First-principles data

vdW-DF2 run on VSnS2Se2 (space group No. 12) finished: D(E) averaged from about 0.2 eV below to about 0.2 eV above EF = 0.581 states/eV per atom, near-EF spin polarization = 51.57 %, maximum spin magnetic moment on a single atom = 1.051 Bohr magnetons